Simulation summary

rev-vdW-DF2 gives the band of the Si-O stretch of O bonded to Ga and Si (mixed with the scissor of SiH2 bonded to two O; one mode per cell) at the reacting site after the step O-SiH3* + H2O → O-SiH2(OH)* + H2 (earlier: SiH3(NiPr2) binds at O-H and loses NiPr2 as HNiPr2) on InGaZnO4 (amorphous, surface OH: 6.9 nm⁻²) (1.2 nm² supercell) (remark: one small patch, and a learned potential made the glass; the product may have lower forms) an average bond length for the stretching mode of 1.637 Å.

rev-vdW-DF2 predicts that the band of the O-H stretch of weakly hydrogen-bonded OH bonded to Si (one mode per cell) at the reacting site after the step O-H* + Si(nPr)(OMe)3 → O-Si(OMe)3* + C3H8 on hydroxylated (101) face of α-cristobalite SiO2 with 4.9 OH nm⁻² present as single silanols (1.6 nm² supercell) (remark: the product may have lower forms) has an average bond length for the stretching mode of 0.979 Å.

GGA-PBEsol predicts that the band of the symmetric Si-Cl stretch of Cl bonded to Si (mixed with the Si-Si stretch of SiH bonded to two Cl and Si; one mode per cell) at the reacting site after the step SiH2Cl2(g) → SiHCl2* + H* (at an adatom and the nearest rest atom (bare Si and bare Si)) on clean Si(111)-2×2 with adatoms (1.5 nm² cell) (remark: the product may have lower forms) has an average bond length for the stretching mode of 2.061 Å.

GGA-PBEsol gives the band of the antisymmetric N-H stretch of weakly hydrogen-bonded NH2 bonded to Hf and Si (one mode per cell) at the reacting site before the step N-HfCl2(NH2)* + NH3 → N-HfCl(NH2)2* + HCl (earlier: HfCl4 binds at N-H and loses Cl as HCl, then NH3 replaces the grafted group's Cl with NH2, releasing HCl) on β-Si3N4(0001) with 6.0 NH2/nm² and 6.0 NH/nm² (1.5 nm² supercell) an average bond length for the stretching mode of 1.023 Å.

r2SCAN+rVV10 predicts that the band of the C-H stretch of CH2 bonded to two Mo and N (the higher in wavenumber of 2 such; one mode per cell) at the reacting site after the step NMe2* → MeN=CH2* + H* (earlier: NMe2 is adsorbed alone) on bare Mo(110) (1.1 nm² cell) (remark: the product may have lower forms) has an average bond length for the stretching mode of 1.100 Å and a bond-projected interatomic force constant in Cartesian coordinates of 28.4 eV/Å².

rev-vdW-DF2 gives the band of the symmetric Ru-Al stretch of Al bonded to three Ru (one mode per cell) at the reacting site after the step AlMe2* → AlMe* + Me* (earlier: AlMe3 monomer dissociates at its bond to Me) on clean Ru(0001) surface (1.0 nm² supercell) (remark: one Me had left the Al atom beforehand, which the equation doesn't show; the product may have lower forms) an average bond length for the stretching mode of 2.491 Å.

rev-vdW-DF2 predicts that the band of the Si-H stretch of SiH bonded to Ge and two Si (mixed with the Si-H stretch of SiH bonded to two Ge and Si; Si-H stretch of SiH bonded to three Ge; one mode per cell) on Si0.5Ge0.5(100)-(2×1), with one H on each dimer atom (1.2 nm² cell) (remark: one random arrangement of the alloy) has an average bond length for the stretching mode of 1.506 Å.

rev-vdW-DF2 predicts that the band of the Mo-O stretch of OH bonded to Mo (one mode per cell) at the reacting site after the step O-MoO2Cl* + H2O → O-MoO2(OH)* + HCl (earlier: MoO2Cl2 binds at O-H and loses Cl as HCl) on hydroxylated m-HfO2(-111) with 2.3 terminal and 2.3 bridging OH groups per nm² (1.3 nm² supercell) (remark: the product may have lower forms) has an average bond length for the stretching mode of 1.882 Å.

rev-vdW-DF2 gives the band of the C-C stretch of CH bonded to two C and Ru (the higher in wavenumber of 2 such; 2 modes per cell) at the reacting site after the step RuCp2 → Ru(C5H5)* + C5H5* on clean Ir(111) surface (1.0 nm² supercell) (remark: the product may have lower forms) an average bond length for the stretching mode of 1.432 Å.

r2SCAN+rVV10 predicts that the band of the Al-O stretch of O bonded to Al and Hf (mixed with the Hf-O stretch of O bonded to Al and Hf; one mode per cell) at the reacting site after the step O-H* + HfCl4 → O-HfCl3* + HCl on OH/H-terminated AlN(10-10) (one OH on each surface Al, one H on each surface N) (0.9 nm² supercell) (remark: the product may have lower forms) has an average bond length for the stretching mode of 1.729 Å, a bond-projected interatomic force constant in Cartesian coordinates of 17.7 eV/Å² and a relative contribution of the named vibration to the band of 55 %.

r2SCAN+rVV10 gives the band of the antisymmetric Al-O stretch of O bonded to three Al (one mode per cell) at the reacting site after the step O-SiMe3* + Al2Me6 → O-Al2Me5* + SiMe4 (earlier: SiMe3(NMe2) binds at O-H and loses NMe2 as HNMe2) on hydroxylated alpha-Al2O3 (0001) carrying 15.3 × 10¹⁴ bridging OH/cm² (1.4 nm² supercell) (remark: the product may have lower forms) an average bond length for the stretching mode of 1.780 Å, a bond-projected interatomic force constant in Cartesian coordinates of 13.5 eV/Å² and a relative contribution of the named vibration to the band of 59 %.